DFT results

| crystal | symmetry | method | mean density of states in a window of roughly ±0.2 eV centred on EF [states/eV per atom] | ⟨vF⟩ [10⁵ m/s] | highest spin moment of any atom [μB] | isotropic shear modulus μ (Hill approximation) [GPa] | VRH Young's modulus [GPa] | elastic tensor component C11 [GPa] |
|---|---|---|---|---|---|---|---|---|
| AlCuCo | F4̄3m, #216 | DFT-PBEsol | 0.878 | 2.863 | 0.000 | 10.64 | 31.10 | 146.1 |